First-principles data

formula  space group  case  functional  remark  result
NbSi$_{2}$  P6$_{2}$22  freestanding [10$\bar{1}$0]-oriented nanowire, 0.58 nm in diameter,, 15 atoms per repeat, as Nb5Si10, 300 K, current along the wire  PBEsol on rescaled r2SCAN geometries  not checked against measurements; partly reconstructed from the ideal cut  ballistic quantum conductance at ΔE$_{F}$ = -0.2 eV 0.141 G₀; ballistic quantum conductance at ΔE$_{F}$ = -0.1 eV 0.881 G₀; ballistic quantum conductance at ΔE$_{F}$ = +0.1 eV 0.852 G₀; ballistic quantum conductance at ΔE$_{F}$ = +0.2 eV 1.09 G₀
Cu3Al  Pmmn  free-standing 0.49 nm diameter [010] nanowire, with the a axis shorter than b, 8 atoms per repeat, as Al2Cu6, 300 K, current along the wire  PBEsol on rescaled r2SCAN geometries  not checked against measurements; very sensitive to the Fermi level; run without spin, though it may be magnetic  ballistic quantum conductance at ΔE$_{F}$ = -0.2 eV 2.50 G₀; ballistic quantum conductance at ΔE$_{F}$ = -0.1 eV 2.97 G₀; ballistic quantum conductance at ΔE$_{F}$ = +0.1 eV 1.23 G₀; ballistic quantum conductance at ΔE$_{F}$ = +0.2 eV 1.99 G₀
Ti  P63/mmc  free-standing 1.02 nm diameter [10-10] nanowire, 24 atoms per repeat, 300 K, current along the wire  PBEsol on rescaled r2SCAN geometries  not checked against measurements  ballistic conductance 4.99 G₀; area-specific ballistic conductance G$_{bal}$/A 0.485 ×10¹⁵ S/m²; ballistic conductance per unit area relative to bulk 0.769; conductivity relative to bulk at the same constant relaxation time 0.335; relative contribution of the higher-conductance spin channel to the ballistic conductance 50 %
ScAl  Pm-3m  free-standing 1.01 nm diameter [110] nanowire, 20 atoms per repeat, as Al10Sc10, 300 K, current along the wire  RPBE on rescaled r2SCAN geometries  not checked against measurements; very sensitive to the Fermi level  ballistic quantum conductance at ΔE$_{F}$ = -0.2 eV 2.28 G₀; ballistic quantum conductance at ΔE$_{F}$ = -0.1 eV 2.88 G₀; ballistic quantum conductance at ΔE$_{F}$ = +0.1 eV 2.96 G₀; ballistic quantum conductance at ΔE$_{F}$ = +0.2 eV 3.38 G₀
HfSi$_{2}$  Cmcm  freestanding [001]-oriented nanowire, 0.41 nm in diameter,, 3 atoms per repeat, as HfSi2, 300 K, current along the wire  r²SCAN  not checked against measurements; magnetic here, unlike the bulk, perhaps spuriously; functionals differ widely on its moments; another spin state competes; very sensitive to the Fermi level  ballistic conductance 1.26 G₀; area-specific ballistic conductance G$_{bal}$/A 0.733 ×10¹⁵ S/m²; ballistic conductance per unit area relative to bulk 1.76; conductivity relative to bulk at the same constant relaxation time 0.983; majority-spin fraction of the ballistic conductance 60 %
WC  P$\bar{6}$m2  freestanding [2$\bar{1}$$\bar{1}$0]-oriented nanowire, 1.86 nm in diameter,, 76 atoms per repeat, as W38C38, 300 K, current along the wire  PBEsol on rescaled r2SCAN geometries  not checked against measurements  ballistic quantum conductance at ΔE$_{F}$ = -0.2 eV 14.5 G₀; ballistic quantum conductance at ΔE$_{F}$ = -0.1 eV 16.3 G₀; ballistic quantum conductance at ΔE$_{F}$ = +0.1 eV 15.4 G₀; ballistic quantum conductance at ΔE$_{F}$ = +0.2 eV 15.3 G₀
Pt$_{2}$Si  I4/mmm  freestanding [100]-oriented nanowire, 1.09 nm in diameter,, 24 atoms per repeat, as Pt16Si8, 300 K, current along the wire  PBEsol on rescaled r2SCAN geometries  not checked against measurements  ballistic quantum conductance at ΔE$_{F}$ = -0.2 eV 6.96 G₀; ballistic quantum conductance at ΔE$_{F}$ = -0.1 eV 7.50 G₀; ballistic quantum conductance at ΔE$_{F}$ = +0.1 eV 5.84 G₀; ballistic quantum conductance at ΔE$_{F}$ = +0.2 eV 5.02 G₀
TaN  Fm$\bar{3}$m  freestanding [100]-oriented nanowire, 0.61 nm in diameter,, 12 atoms per repeat, as Ta6N6, 300 K, current along the wire  PBEsol on rescaled r2SCAN geometries  not checked against measurements; partly reconstructed from the ideal cut  ballistic quantum conductance at ΔE$_{F}$ = -0.2 eV 5.50 G₀; ballistic quantum conductance at ΔE$_{F}$ = -0.1 eV 5.06 G₀; ballistic quantum conductance at ΔE$_{F}$ = +0.1 eV 5.12 G₀; ballistic quantum conductance at ΔE$_{F}$ = +0.2 eV 4.98 G₀
NbP  I41md  free-standing 1.71 nm diameter [100] nanowire, 48 atoms per repeat, as Nb24P24, 300 K, current along the wire  r²SCAN  not checked against measurements; magnetic here, unlike the bulk, perhaps spuriously  ballistic quantum conductance at ΔE$_{F}$ = -0.2 eV 5.85 G₀; ballistic quantum conductance at ΔE$_{F}$ = -0.1 eV 5.95 G₀; ballistic quantum conductance at ΔE$_{F}$ = +0.1 eV 6.61 G₀; ballistic quantum conductance at ΔE$_{F}$ = +0.2 eV 8.04 G₀
OsSi  Pm-3m  free-standing 0.44 nm diameter [111] nanowire, 6 atoms per repeat, as Os3Si3, 300 K, current along the wire  PBEsol on rescaled r2SCAN geometries  not checked against measurements  ballistic conductance 3.21 G₀; area-specific ballistic conductance G$_{bal}$/A 1.66 ×10¹⁵ S/m²; ballistic conductance per unit area relative to bulk 3.42; conductivity relative to bulk at the same constant relaxation time 1.65; majority-spin fraction of the ballistic conductance 47 %
TiSi$_{2}$  Fddd  freestanding [100]-oriented nanowire, 2.03 nm in diameter,, with a the shortest axis and c the longest, 111 atoms per repeat, as Ti37Si74, 300 K, current along the wire  PBEsol on rescaled r2SCAN geometries  not checked against measurements  ballistic conductance 19.9 G₀; area-specific ballistic conductance G$_{bal}$/A 0.479 ×10¹⁵ S/m²; ballistic conductance per unit area relative to bulk 0.712; conductivity relative to bulk at the same constant relaxation time 0.393
Re  P6$_{3}$/mmc  freestanding [0001]-oriented nanowire, 0.46 nm in diameter,, 5 atoms per repeat, 300 K, current along the wire  RPBE on rescaled r2SCAN geometries  not checked against measurements; the relaxation wasn't fully converged; very sensitive to the Fermi level  ballistic conductance 0.692 G₀; area-specific ballistic conductance G$_{bal}$/A 0.320 ×10¹⁵ S/m²; ballistic conductance per unit area relative to bulk 0.215; conductivity relative to bulk at the same constant relaxation time 0.0585; majority-spin fraction of the ballistic conductance 7 %
Ru2Si  Pnma  free-standing 0.87 nm diameter [100] nanowire, 24 atoms per repeat, as Ru16Si8, 300 K, current along the wire  PBEsol on rescaled r2SCAN geometries  not checked against measurements; partly reconstructed from the ideal cut  ballistic conductance 2.68 G₀; area-specific ballistic conductance G$_{bal}$/A 0.353 ×10¹⁵ S/m²; ballistic conductance per unit area relative to bulk 0.685; conductivity relative to bulk at the same constant relaxation time 0.652
Ru$_{2}$Al$_{3}$  I4/mmm  freestanding [100]-oriented nanowire, 1.34 nm in diameter,, 32 atoms per repeat, as Al19Ru13, 300 K, current along the wire  RPBE on rescaled r2SCAN geometries  not checked against measurements; its moments gain little, and may vanish with more k-points; another spin state competes  ballistic quantum conductance at ΔE$_{F}$ = -0.2 eV 12.2 G₀; ballistic quantum conductance at ΔE$_{F}$ = -0.1 eV 12.8 G₀; ballistic quantum conductance at ΔE$_{F}$ = +0.1 eV 11.5 G₀; ballistic quantum conductance at ΔE$_{F}$ = +0.2 eV 12.6 G₀
Ta$_{2}$Si  I4/mcm  freestanding [001]-oriented nanowire, 0.49 nm in diameter,, 6 atoms per repeat, as Ta4Si2, 300 K, current along the wire  r²SCAN  not checked against measurements; magnetic here, unlike the bulk, perhaps spuriously; another spin state competes; gapped, so only thermal carriers conduct and the value is very unsure  ballistic conductance 0.242 G₀; area-specific ballistic conductance G$_{bal}$/A 0.0984 ×10¹⁵ S/m²; ballistic conductance per unit area relative to bulk 0.190; conductivity relative to bulk at the same constant relaxation time 0.0871
Co  Fm-3m  free-standing 0.47 nm diameter [111] nanowire, 10 atoms per repeat, 300 K, current along the wire  r2SCAN on rescaled PBEsol geometries  not checked against measurements; partly reconstructed from the ideal cut; a lower magnetic state may have been missed; the density wasn't fully converged  ballistic conductance 2.46 G₀; area-specific ballistic conductance G$_{bal}$/A 1.07 ×10¹⁵ S/m²; ballistic conductance per unit area relative to bulk 0.869; conductivity relative to bulk at the same constant relaxation time 0.968; majority-spin fraction of the ballistic conductance 61 %
OsAl  Pm-3m  free-standing 0.59 nm diameter [100] nanowire, 6 atoms per repeat, as Al3Os3, 300 K, current along the wire  r²SCAN  not checked against measurements; magnetic here, unlike the bulk, perhaps spuriously; its moments gain little, and may vanish with more k-points  ballistic conductance 3.62 G₀; area-specific ballistic conductance G$_{bal}$/A 1.04 ×10¹⁵ S/m²; ballistic conductance per unit area relative to bulk 0.827; conductivity relative to bulk at the same constant relaxation time 0.563; majority-spin fraction of the ballistic conductance 30 %
TaSi2  P6222  free-standing 0.83 nm diameter [2-1-10] nanowire, 18 atoms per repeat, as Ta6Si12, 300 K, current along the wire  PBEsol + non-self-consistent spin-orbit coupling on rescaled r2SCAN geometries  not checked against measurements; partly reconstructed from the ideal cut; very sensitive to the Fermi level  ballistic quantum conductance at ΔE$_{F}$ = -0.2 eV 3.77 G₀; ballistic quantum conductance at ΔE$_{F}$ = -0.1 eV 4.36 G₀; ballistic quantum conductance at ΔE$_{F}$ = +0.1 eV 2.26 G₀; ballistic quantum conductance at ΔE$_{F}$ = +0.2 eV 2.67 G₀
Al3Hf  I4/mmm  free-standing 0.94 nm diameter [001] nanowire, D022 structure, 36 atoms per repeat, as Al27Hf9, 300 K, current along the wire  PBEsol + non-self-consistent spin-orbit coupling on rescaled r2SCAN geometries  not checked against measurements; partly reconstructed from the ideal cut; a lower structure may have been missed  ballistic quantum conductance at ΔE$_{F}$ = -0.2 eV 1.87 G₀; ballistic quantum conductance at ΔE$_{F}$ = -0.1 eV 2.16 G₀; ballistic quantum conductance at ΔE$_{F}$ = +0.1 eV 1.33 G₀; ballistic quantum conductance at ΔE$_{F}$ = +0.2 eV 1.76 G₀
Mo$_{2}$N  I4$_{1}$/amd  freestanding [110]-oriented nanowire, 0.48 nm in diameter,, 9 atoms per repeat, as Mo6N3, 300 K, current along the wire  PBEsol + non-self-consistent spin-orbit coupling on rescaled r2SCAN geometries  not checked against measurements; partly reconstructed from the ideal cut; functionals differ widely on its moments  ballistic quantum conductance at ΔE$_{F}$ = -0.2 eV 1.74 G₀; ballistic quantum conductance at ΔE$_{F}$ = -0.1 eV 1.37 G₀; ballistic quantum conductance at ΔE$_{F}$ = +0.1 eV 0.843 G₀; ballistic quantum conductance at ΔE$_{F}$ = +0.2 eV 0.142 G₀
Nb$_{3}$Al  Pm$\bar{3}$n  freestanding [100]-oriented nanowire, 0.59 nm in diameter,, 8 atoms per repeat, as Al2Nb6, 300 K, current along the wire  PBEsol on rescaled r2SCAN geometries  not checked against measurements; functionals differ widely on its moments  ballistic conductance 4.41 G₀; area-specific ballistic conductance G$_{bal}$/A 1.28 ×10¹⁵ S/m²; ballistic conductance per unit area relative to bulk 1.33; conductivity relative to bulk at the same constant relaxation time 1.68; majority-spin fraction of the ballistic conductance 51 %
RhSi  Pnma  freestanding [100]-oriented nanowire, 0.94 nm in diameter,, 28 atoms per repeat, as Rh14Si14, 300 K, current along the wire  PBEsol on rescaled r2SCAN geometries  not checked against measurements; partly reconstructed from the ideal cut  ballistic conductance 2.32 G₀; area-specific ballistic conductance G$_{bal}$/A 0.262 ×10¹⁵ S/m²; ballistic conductance per unit area relative to bulk 2.19; conductivity relative to bulk at the same constant relaxation time 2.70
Cu$_{2}$Al$_{3}$  P$\bar{3}$m1  freestanding [10$\bar{1}$0]-oriented nanowire, 0.62 nm in diameter,, 15 atoms per repeat, as Al9Cu6, 300 K, current along the wire  PBEsol on rescaled r2SCAN geometries  not checked against measurements; run without spin, though it may be magnetic  ballistic conductance 3.13 G₀; area-specific ballistic conductance G$_{bal}$/A 0.792 ×10¹⁵ S/m²; ballistic conductance per unit area relative to bulk 1.34; conductivity relative to bulk at the same constant relaxation time 0.499
AuAl$_{2}$  Fm$\bar{3}$m  freestanding [110]-oriented nanowire, 0.57 nm in diameter,, 6 atoms per repeat, as Al4Au2, 300 K, current along the wire  PBEsol on rescaled r2SCAN geometries  not checked against measurements; partly reconstructed from the ideal cut; very sensitive to the Fermi level; run without spin, though it may be magnetic  ballistic quantum conductance at ΔE$_{F}$ = -0.2 eV 2.39 G₀; ballistic quantum conductance at ΔE$_{F}$ = -0.1 eV 1.09 G₀; ballistic quantum conductance at ΔE$_{F}$ = +0.1 eV 2.90 G₀; ballistic quantum conductance at ΔE$_{F}$ = +0.2 eV 3.02 G₀